DFT results

| formula | space group | system | method | remark | result |
|---|---|---|---|---|---|
| Bi$_{2}$ClO$_{4}$Y | No. 123 | +2.25% uniaxial strain along [001], other dimensions held | DFT (PBE) | - | mean nearest-neighbour distance 2.424 Å; shortest Bi nearest-neighbour distance 2.253 Å; largest Bi–ligand distance in the first coordination shell 2.253 Å |
| ZrSiC2 | R3m | on the lattice of TiSiC2 | DFT (PBEsol) | - | mean nearest-neighbour distance 1.889 Å; average distance from the Zr site to its 4 nearest neighbors 2.062 Å |
| ordered Mg$_{0.2}$Zn$_{0.8}$Se | No. 160 | on the lattice of CdZn4Se5 | DFT (PBEsol) | - | mean nearest-neighbour distance 2.465 Å; average distance from the Mg site to its 4 nearest neighbors 2.546 Å |
| Pt$_{2}$Se$_{6}$Sn | No. 164 | +3% biaxial strain in the (0001) plane, other dimensions held | r2SCAN+D3(BJ) | - | mean nearest-neighbour distance 2.610 Å; shortest Se nearest-neighbour distance 2.547 Å; largest Se–ligand distance in the first coordination shell 2.731 Å |
| LiN$_{3}$Si$_{2}$ | No. 36 | +3.38% shear strain between [100] and [001] | DFT (LDA) | - | mean nearest-neighbour distance 1.761 Å; shortest Li nearest-neighbour distance 2.028 Å; largest Li–ligand distance in the first coordination shell 2.182 Å |
| NbRb$_{3}$S$_{4}$ | No. 121 | on the lattice of Rb3NbSe4 | DFT (PBE) | - | mean nearest-neighbour distance 2.746 Å; mean first-shell distance at the S site 2.307 Å |
| TiSiC2 | Pmm2 | on the lattice of PbSiC2 | rev-vdW-DF2 | - | mean nearest-neighbour distance 1.819 Å; average distance from the Ti site to its 4 nearest neighbors 2.408 Å |
| ordered Mg$_{0.75}$Zn$_{0.25}$O | No. 221 | +0.75% shear strain between [001] and [110] | DFT (PBEsol) | - | mean nearest-neighbour distance 2.114 Å; shortest Mg nearest-neighbour distance 2.114 Å; largest Mg–ligand distance in the first coordination shell 2.114 Å |
| CSi$_{5}$ | No. 187 | +1% biaxial strain in the (0001) plane, other dimensions held | DFT (r2SCAN) | - | mean nearest-neighbour distance 2.141 Å; shortest Si nearest-neighbour distance 1.931 Å; largest Si–ligand distance in the first coordination shell 2.361 Å |
| layered perovskite Sr2RuO4 | I4/mmm | +3% biaxial strain in the (100) plane, other dimensions held | DFT (PBE) | - | mean nearest-neighbour distance 2.178 Å; shortest O nearest-neighbour distance 1.940 Å; largest O–ligand distance in the first coordination shell 2.126 Å |
| BiCl3 | - | sheet | DFT (PBEsol) | - | mean nearest-neighbour distance 2.720 Å; vertical distance between the top and bottom atoms 3.109 Å; length of lattice vector a 6.998 Å; average distance from the Bi site to its 6 nearest neighbors 2.720 Å |
| iron(II) sulfide | - | 2D form, +1.5% uniaxial strain in its plane, at right angles to a shortest lattice vector | DFT (PBEsol) | - | mean nearest-neighbour distance 2.151 Å; vertical distance between the top and bottom atoms 2.432 Å; shortest S nearest-neighbour distance 2.151 Å; largest S–ligand distance in the first coordination shell 2.163 Å; in-plane transverse strain -0.995 % |
| CoLuRh | No. 74 | +3% biaxial strain in the (001) plane, other dimensions held | DFT (PBEsol) | - | mean nearest-neighbour distance 2.669 Å; shortest Rh nearest-neighbour distance 2.570 Å; largest Rh–ligand distance in the first coordination shell 3.040 Å |
| HfRhGe | P-62m | +2% biaxial strain in the (0001) plane, other dimensions held | DFT (r2SCAN) | - | mean nearest-neighbour distance 2.641 Å; shortest Hf nearest-neighbour distance 2.797 Å; largest Hf–ligand distance in the first coordination shell 3.462 Å |
| Ag$_{6}$CuLiO$_{4}$ | No. 5 | +2% biaxial strain in the (010) plane, other dimensions held | DFT (PBE) | doubtful: the cells may differ in a second way, such as a distortion that only some of them made, so their differences needn't come from the stated change | mean nearest-neighbour distance 2.120 Å; shortest O nearest-neighbour distance 2.054 Å; largest O–ligand distance in the first coordination shell 2.243 Å |
| C$_{7}$Si | No. 215 | +2.4% biaxial strain in the (001) plane, other dimensions held | DFT (PBE) | - | mean nearest-neighbour distance 1.658 Å; shortest C nearest-neighbour distance 1.636 Å; largest C–ligand distance in the first coordination shell 1.788 Å |